compound	symmetry	case	theory	remark	result
dissociation of adsorbed SiH2I2 into adsorbed SiH2I and adsorbed I on the Si-terminated (10-12) surface of NbSi2 precovered with 5.2 I per nm²	-	A = 1.53 nm²	optB88-vdW//rev-vdW-DF2	the same calculation in rev-vdW-DF2 missed its lab check on clean surfaces' barriers; the surface itself rearranges; an adsorbed state may be short-lived; a lower path, on which other bonds change too, may exist	ETS − E(separately adsorbed products) 1.99 eV
conversion of aqueous [Bi(NO3)(H2O)7]²⁺ to [Bi(NO3)(OH)(H2O)5]⁺ and H⁺ accompanied by loss of one H2O	-	ligand, in any protonation state: nitrate	r²SCAN-D4/SMD//B3LYP-D4 with no outer waters and a literature proton hydration energy	the same calculation in ωB97M-V/SMD missed its lab check; the method's mean absolute error on like measurements is 4.0 log units	pK_a at 25 °C 0.4
low quartz (silicon(IV) oxide)	-	C-Zr pair (C_O–Zr_Si), defect charge +1, electron spin 1/2, point symmetry ~C1	DD-PBE0 on HSE06 geometries	a lower, rearranged state exists	combined contribution of all carbon atoms to the net spin magnetisation 0.66 electrons; combined contribution of all oxygen atoms to the net spin magnetisation 0.23 electrons; combined contribution of all silicon atoms to the net spin magnetisation 0.05 electrons; combined contribution of all zirconium atoms to the net spin magnetisation 0.06 electrons
the reaction Si2H6* → SiH3SiH2* + H* on Si-terminated PtSi(011) (axes b < a < c) precovered with 6.3 Cl per nm²	-	1.58 nm² cell	harmonic transition-state theory on optB88-vdW//rev-vdW-DF2	the same calculation in rev-vdW-DF2 missed its lab check on clean surfaces' barriers; the surface itself rearranges	300 °C reverse rate constant per site at unit coverages, log10(k/s⁻¹) 11.3
gaseous Ni(OH)(hfac)	-	name: (hexafluoroacetylacetonato)(hydroxo)nickel	ωB97M-V//ωB97X-D3(BJ)	not checked against measurements; spin-contaminated	VIE 10.16 eV
Si(100)-(2×1) with 0.5 ML NH2 and 0.5 ML H (one of each on every dimer, NH2 all on one side of the row)	-	band of the Si-H stretch of SiH bonded to three Si (one mode per cell) at the reacting site after the step N-H* + Hf(NEtMe)4 → N-Hf(NEtMe)3* + HNEtMe, simulation cell of 1.2 nm²	r²SCAN+rVV10	not checked against measurements; the product may have lower forms	out-of-plane IR intensity per cell 7.4 km/mol
amorphous In-Zn-O with In:Zn = 1:3	-	Zn atom (neighbours O at 1.93, 1.96 and 1.96 Å; H at 1.84 Å; nearest metal In at 3.09 Å; 1.84 Å from the defect) at an O vacancy holding one H (charge +1; as H on metal; the missing O was bonded to 1 In and 3 Zn; nearest metals In at 1.8 Å, Zn at 2.1 Å, Zn at 2.2 Å, Zn at 2.2 Å and In at 3.3 Å)	HSE06 on r²SCAN geometries	such values missed their lab check; a learned potential made the glass	nuclear quadrupole coupling constant C_Q of ⁶⁷Zn 25.7 MHz; asymmetry parameter η of the electric field gradient tensor 0.36
aqueous conversion of [Mo(C2H5O7P2)(OH)(H2O)3]⁻ (octahedral, quartet, ligand bound by 2 phosphoryl O, protonated at alcohol O and phosphoryl O) to [Mo(C2H4O7P2)(H2O)3]⁻ (octahedral, quartet, ligand bound by 1 alcohol O and 2 phosphoryl O, protonated at phosphoryl O)	-	balanced by liquid water; ligand, in any protonation state: 1-hydroxyethane-1,1-diphosphonate	ωB97M-V/SMD//B3LYP-D4 with no outer waters	not checked against measurements	standard Gibbs free energy change at 25 °C 6.9 kJ mol⁻¹
niobium(III) nitride (NbN)	P-6m2	Mn diffusion via vacancies, replacing niobium, with a niobium-site vacancy as its partner	optB86b-vdW on r²SCAN geometries	not checked against measurements	binding energy of the solute–vacancy pair (positive values mean binding) 0.10 eV
bare Cu(100)	-	O atom (bonded to N, and to Cu of the surface) of intact adsorbed N2O, coverage 0.99 per nm²	RPBE ΔSCF on r²SCAN+rVV10 geometries	at best metastable, as a reacted form is lower	EB(O 1s) (EF = 0, calibrated to one experimental line) 530.21 eV
Mn replacing Si at the (113) twin boundary in C54-phase TiSi2	-	0.72 nm² of boundary area per solute atom, cell axes in order of increasing length a, b, c	r2SCAN meta-GGA	not checked against measurements	segregation energy at the most stable site, relative to a substitutional site in bulk TiSi2 (negative = favorable segregation) -1.70 eV
zirconium disilicide (ZrSi2)	Cmcm	C49-type, c < a < b, uniaxial tensile stress along [010], other stress components zero	RPBE	-	true tensile stress at 15% strain 16.0 GPa; true tensile stress at 17.5% strain 17.3 GPa; true tensile stress at 20% strain 17.7 GPa; true tensile stress at 21.2% strain 17.6 GPa; true tensile stress at 22.5% strain 17.1 GPa
rhombohedral perovskite lanthanum aluminum oxide	-	missing O atom, M_tot = 1 μ_B at q = +1, M_tot = 0 μ_B at q = 0	HSE06 hybrid DFT	such values missed their lab check	luminescence band width at 0 K for capture of a hole by the defect with charge 0 0.56 eV
short-circuited capacitor of wurtzite Al0.67Sc0.33N (0001) between a Mo(110) bottom electrode and an Al(111) top electrode	-	8 cation planes thick, ordered alloy with zigzag chains of the rarer cation, bcc Mo and fcc Al strained to fit the film, abrupt single-domain model, at the top electrode	LDA on r²SCAN+rVV10 geometries	the same calculation in r2SCAN+rVV10 missed its lab check; an electrode reconstructed; includes any change in the interface's bonding	change in electron Schottky barrier height on polarization reversal (P away from minus toward the electrode) -0.04 eV
amorphous In-Ga-Zn-O (In:Ga:Zn = 2:1:2)	-	metal atom (of those within 4 Å) whose 1s level changes most at interstitial H (charge +1)	r2SCAN meta-GGA	such values missed their lab check, which had only other elements; a learned potential made the glass; some sites include a lasting rearrangement of the glass	¹¹⁵In C_Q magnitude (mean of 12 In sites) 227 MHz; min. absolute ¹¹⁵In QCC (C_Q, 12 In sites) 136 MHz; maximum magnitude of the ¹¹⁵In quadrupolar coupling constant C_Q over 12 In sites 378 MHz; ¹¹⁵In NQCC (C_Q) magnitude scatter (1σ, N = 12 In sites) 78 MHz; mean abs(C_Q) of ¹¹⁵In bonded to 5 O (6 sites) 263 MHz; mean abs(C_Q) of ¹¹⁵In bonded to 6 O (5 sites) 184 MHz
rutile titanium(IV) oxide	P42/mnm	Ir-for-Ti substitution, M_tot = 2 μ_B at q = +3, M_tot = 3 μ_B at q = +2	DD-r²SCAN	the spin is unsure; depends on the cell's size; the host also self-traps holes; such barriers missed their lab check, and real ones can be far lower	classical activation energy for hole capture at charge +2, from the CC diagram 0.01 eV; nonradiative hole capture barrier in the Marcus approximation, charge state +2 before capture 0.01 eV
4H-carborundum	-	Rh-for-C substitution, 4H, C(k) site, q = -1, off-center Rh, no phonon-carrier scattering, n_def = 1×10²⁰ cm⁻³, orientational average	r²SCAN + T-matrix and Boltzmann transport	this method missed its lab check on dopants that give free carriers; the defect's scattering is probably a little low	lattice thermal conductivity (LTC) at T = 200 K 220 W m⁻¹ K⁻¹; lattice thermal conductivity (LTC) at T = 400 K 109 W m⁻¹ K⁻¹; lattice thermal conductivity (LTC) at T = 600 K 77.9 W m⁻¹ K⁻¹
cation-codoped polar orthorhombic Hf0.5Zr0.5O2 containing La (6.25% of cation sites) and Ta (6.25% of cation sites)	-	Hf14Zr14La2Ta2O64 SQS (one configuration), (001) film strained biaxially by +2%, collective polarization reversal, anions crossing the cation planes, Pbcm-mediated	r²SCAN+rVV10	-	volume per cation at the transition state 33.98 Å3; calculated bandgap energy (at the transition state) 3.87 eV
diffusion of the interstitial C along the coincidence interface of tetragonal MoSi2(110) with Ru(0001)	-	CSL-type match of 7:19 surface cells, in-plane rotation 4.2°, Ru strain 1.6% and 1.3%	r2SCAN meta-GGA	this method missed its lab check; an idealized interface	E_segr vs the same defect in bulk MoSi2 (<0 = bound) -3.51 eV
CO2* → CO* + O* on Si-terminated HfSi(210) (b < c < a)	-	-	RPBE//rev-vdW-DF2	not checked against measurements	reaction energy with each species adsorbed separately -0.84 eV
hydroxylated monoclinic ZrO2 (-111) facet with 4.5 μ-OH groups per nm²	-	N atom (bonded to 2 C and Zr) of intact adsorbed ZrCp(NMe2)3, coverage 0.75 × 10¹⁴ cm⁻²	PBEsol ΔSCF on r²SCAN+rVV10 geometries	not checked against measurements; partly dissociated, with a bond stretched by over 18%; a bond of the surface opens	ΔBE N 1s vs. isolated ZrCp(NMe2)3 molecule (N bonded to 2 C and Zr, 3-atom average) -0.87 eV
amorphous In-Ga-Zn-O (In:Ga:Zn = 1:3:6)	-	O atom (of a hydroxyl; neighbours Ga at 1.87 Å (which has 5 O), Zn at 2.05 Å (4 O); H at 1.022 Å; 1.02 Å from the defect) at interstitial H (charge +1; as a hydroxyl; nearest metals Ga at 2.4 Å, Ga at 2.5 Å, Zn at 2.6 Å, Zn at 2.7 Å and Ga at 2.9 Å), smeared by 1 eV, energy axis anchored to the peak position measured for ZnO	r²SCAN with half a core hole	not checked against measurements; a learned potential made the glass	O K-edge σ_abs at peak 1 of 3 0.69 Mb; σ_peak (O K-edge, 2nd of 3 peaks) 0.74 Mb; photoabsorption cross-section σ at the 3rd of 3 O K-edge peaks 1.54 Mb
β-trisilicon tetranitride	-	Mg-Si pair (Mg_Si–Si_N), charge -2, spin 1/2, on the N site with 3 Si at a mean 1.74 Å, about Cs symmetry, nucleus: N with 2 Si at 1.65 to 1.66 Å and 1 Mg at 1.95 Å, 2.8 Å from the atom with the most spin, mean of 2 alike	HSE06 hybrid DFT	-	a_iso(¹⁴N) 13.8 MHz; axial part b of the ¹⁴N hyperfine interaction (A∥ = a_iso + 2b) 2.63 MHz; CQ(¹⁴N) 1.48 MHz; ηQ 0.09; spin-up minus spin-down electron count in the atom's Voronoi cell 0.052 electrons; local s-channel spin population (PAW-sphere projection) 0.005 electrons
H2O2 + Ta(O)(OH)2(NHTa(O)(OH)2) → Ta(O)(OH)2(NH2) + Ta(O)(OH)2(OOH) (in water)	-	un-ionized molecules at 1 M in pure water, without explicit solvation	ωB97M-V/SMD//B3LYP-D4	checked against only a few measurements	ΔrG(25 °C) -31.3 kJ mol⁻¹; change in electronic energy on reaction -25.1 kJ mol⁻¹